Simulation summary

compound & system & method & remark & shortest bond length Hf-O [Å] & longest bond length Hf-O [Å] & bond length Hf-F [Å] & bond length Hf-O (to the adsorbate) [Å] \\
\hline
amorphous HfO2 with 6.7 F per nm² & surface Hf atom (bonded to 5 O and F, and to O of the adsorbate; 3.3 Å below the adsorbate-free surface's top heavy atom) beside reacted HCOOH (split into CHO2 (on Hf) and H (on O)), coverage 0.84 per nm² & r²SCAN+rVV10 & one small patch, and a learned potential made the glass; the surface is metastable, as it has a lower form; other products may be lower & 2.04 & 2.67 & 2.12 & 2.15 \\